Calculations on the reaction O-[C4H12NSi]* + Ti(NMe2)4 → O-Ti(NMe2)3* + [C4H12NSi]NMe2 (Ti(NMe2)4 = tetrakis(dimethylamido)titanium) at a full inhibitor layer of bis(dimethylamino)dimethylsilane (bound by SiMe2(NMe2)2 + H* → SiC4H12N* + C2H7N; 2.1 per nm²), less one molecule per cell, on amorphous SiO2 with 4.1 OH per nm² (1.45 nm² cell, gas at 10 Pa) with transition-state theory on HSE06-D3(BJ)//r²SCAN+rVV10 (remark: not checked against measurements; a higher saddle may lie on the way; an unconfirmed saddle; one patch of a glass that a learned potential made; the reference layer relaxed to a lower form; the slab has a lower form; with estimated vibrations) yield a log10(k/s⁻¹) from the adsorbed state at 250 °C of -4.4.